We ran r2SCAN+rVV10 on lutetium-doped wurtzite AlN (41.7% of cation sites) (σ = 0, single SQS configuration, Al28Lu20N48) and found that its (Z*11 + Z*22)/2 of Al, mean, with axis 3 along c is 2.66 e, its mean Z*∥(Al), parallel to c is 2.78 e, its (Z*11 + Z*22)/2 of Lu, mean, with axis 3 along c is 2.84 e, its mean Z*∥(Lu), parallel to c is 3.11 e, its (Z*11 + Z*22)/2 of N, mean, with axis 3 along c is -2.73 e and its mean Z*∥(N), parallel to c is -2.92 e.

When (Mg, Hf)-codoped w-AlN with Mg on 16.7% and Hf on 16.7% of cation sites (σ = 0, single SQS configuration, Al32Mg8Hf8N48) is calculated with r2SCAN+rVV10, the (Z*11 + Z*22)/2 of Al, mean, with axis 3 along c is 2.61 e, the mean Z*∥(Al), parallel to c is 2.74 e, the (Z*11 + Z*22)/2 of Mg, mean, with axis 3 along c is 1.84 e, the mean Z*∥(Mg), parallel to c is 2.02 e, the (Z*11 + Z*22)/2 of Hf, mean, with axis 3 along c is 3.54 e and the mean Z*∥(Hf), parallel to c is 4.00 e.

We ran r2SCAN+rVV10 on (Zn, Hf)-codoped w-AlN with Zn on 8.33% and Hf on 8.33% of cation sites ((0001) epitaxial film, -1% biaxial strain, alloy modeled by one Al40Zn4Hf4N48 SQS) and found that its (Z*11 + Z*22)/2 of Al, mean, with axis 3 along c is 2.58 e, its mean Z*∥(Al), parallel to c is 2.72 e, its (Z*11 + Z*22)/2 of Zn, mean, with axis 3 along c is 1.77 e, its mean Z*∥(Zn), parallel to c is 1.97 e, its (Z*11 + Z*22)/2 of Hf, mean, with axis 3 along c is 3.53 e and its mean Z*∥(Hf), parallel to c is 4.14 e.

When (Mg, V)-codoped w-AlN with Mg on 33.3% and V on 16.7% of cation sites (σ = 0, single SQS configuration, Al24Mg16V8N48) is calculated with r2SCAN+rVV10, the (Z*11 + Z*22)/2 of Al, mean, with axis 3 along c is 2.74 e, the mean Z*∥(Al), parallel to c is 2.83 e, the (Z*11 + Z*22)/2 of V, mean, with axis 3 along c is 3.39 e, the mean Z*∥(V), parallel to c is 3.64 e, the (Z*11 + Z*22)/2 of Mg, mean, with axis 3 along c is 1.85 e and the mean Z*∥(Mg), parallel to c is 2.14 e.

When (Be, Sn)-codoped w-AlN with Be on 25% and Sn on 25% of cation sites (σ = 0, single SQS configuration, Al24Be12Sn12N48) is calculated with r2SCAN+rVV10, the (Z*11 + Z*22)/2 of Al, mean, with axis 3 along c is 2.58 e, the mean Z*∥(Al), parallel to c is 2.69 e, the (Z*11 + Z*22)/2 of Be, mean, with axis 3 along c is 1.84 e, the mean Z*∥(Be), parallel to c is 1.89 e, the (Z*11 + Z*22)/2 of Sn, mean, with axis 3 along c is 3.21 e and the mean Z*∥(Sn), parallel to c is 3.70 e.

We ran r2SCAN+rVV10 on Pca2₁ ZrO2 with 18.8% Al on cation sites, compensated by vacancies on 4.69% of O sites (σ = 0, single SQS configuration, Zr26Al6O61) (remark: the polar phase is strongly distorted) and found that its average dynamical charge of Al, Born (transverse) is 3.28 e, its average dynamical charge of Zr, Born (transverse) is 5.22 e and its average dynamical charge of O, Born (transverse) is -2.55 e.

We ran r2SCAN+rVV10 on scandium-doped wurtzite AlN (12.5% of cation sites) (σ = 0, single SQS configuration, Al42Sc6N48) and found that its (Z*11 + Z*22)/2 of Al, mean, with axis 3 along c is 2.57 e, its mean Z*∥(Al), parallel to c is 2.72 e, its (Z*11 + Z*22)/2 of Sc, mean, with axis 3 along c is 2.95 e, its mean Z*∥(Sc), parallel to c is 3.17 e, its (Z*11 + Z*22)/2 of N, mean, with axis 3 along c is -2.61 e and its mean Z*∥(N), parallel to c is -2.78 e.

When (Mg, Si)-codoped w-AlN with Mg on 8.33% and Si on 8.33% of cation sites ((0001) epitaxial film, 0% biaxial strain, alloy modeled by one Al40Mg4Si4N48 SQS) is calculated with r2SCAN+rVV10, the (Z*11 + Z*22)/2 of Al, mean, with axis 3 along c is 2.54 e, the mean Z*∥(Al), parallel to c is 2.69 e, the (Z*11 + Z*22)/2 of Mg, mean, with axis 3 along c is 1.81 e, the mean Z*∥(Mg), parallel to c is 1.95 e, the (Z*11 + Z*22)/2 of Si, mean, with axis 3 along c is 3.09 e and the mean Z*∥(Si), parallel to c is 3.22 e.